First-principles data

- the aqueous cleavage of the Si-Si bond of SiH2-Si on an edge of a ten-atom cage cut from silicon and capped with H, as on a (100) face (a cluster model of silicon) by F⁻ with NH4⁺, 3 further explicit waters, etchant at 1 mol/L, its parts already together, associative path: r2SCAN-D4/SMD//B3LYP-D4 (remark: this method missed its lab check) Gibbs energy of the product complex relative to the separated reactants (25 °C) -4.5 kJ/mol
- H3O⁺-assisted cleavage of the Zr–O bond by HF in water for the Zr(OH)F2-OZr(OH)3 cluster model of ZrO2, 3 further explicit waters, etchant at 1 mol/L, its parts already together, a path on which the metal first binds the new group: ωB97M-V/SMD//B3LYP-D4 (remark: this method missed its lab check; includes the metal's uptake of water; the metal may hold too few waters; forms with a further bridge, which can be much lower, were left out) Gibbs energy of the product complex relative to the separated reactants (25 °C) -167.8 kJ/mol
- oxidation of the Si–Ge bond in the SiGe cluster model SiH2(GeH3)-GeH3 by H2O2 in aqueous solution, 6 further explicit waters, etchant at 1 mol/L, multistep oxidation: ωB97M-V/SMD//B3LYP-D4 (remark: this method missed its lab check; a structure keeps a stray imaginary mode) Gibbs energy of the product complex relative to the separated reactants (25 °C) -392.8 kJ/mol
- aqueous Zr–N bond cleavage by H2O2 (O–O bond intact) in the ZrF3-NH2 cluster model of an oxidized zirconium nitride surface, 3 further explicit waters, etchant at 1 mol/L, a path on which the metal first binds the new group: PBE0-D3(BJ)/SMD//B3LYP-D4 (remark: this method missed its lab check; includes the metal's uptake of water; the metal may hold too few waters) Gibbs energy of the product complex relative to the separated reactants (25 °C) -152.2 kJ/mol